1. tetragonal V6Ga2C(101) (space group I4/mmm), 4.4 Å film: SG4 E_vac − EF 4.10 eV
2. L12 Pt3Sn(311) (space group Pm-3m), 7.2 Å film: DFT-LDA E_vac − EF 5.28 eV